Computed values

| crystal | space group | system | method | volume per atom [A^3/atom] |
|---|---|---|---|---|
| ordered W0.75Mo0.25O3 | Pmm2, orthorhombic | +2.4% [010] uniaxial strain | PET-OMAD-S (machine-learned potential) | 14.0 |